DFT results

We ran r2SCAN on Al substituting for Ga in Ca3Ag3Ga (P-1) (1 in 4) and found that its substitution energy E_sub is 0.30 eV. We ran PBEsol on a slab cut parallel to the (001) plane of NbV6Mo2 (≈9-Å-thick layer, indices in the ordered crystal's lattice basis) and found that its lattice parameter a is 3.038 Å, its unit-cell parameter b is 9.538 Å, its average nearest-neighbor distance is 2.503 Å and its distance between the outermost atomic planes is 7.354 Å.